[PBE0@PBE] MgTlH₃ (#221): calculated bandgap energy = 2.04 eV
[GFN1-xTB (tight binding)] GaAlAsP (#115), 2/2 SL: average volume per atom = 22.3 Å^3/atom